Computed values

AsBa2BiLi2 (Ama2, #40) by vdW-DF-C09 (remark: doubtful: it includes the strain energy of another functional's geometry) → relative energy vs. P-6m2 ordering -1.719 meV atom⁻¹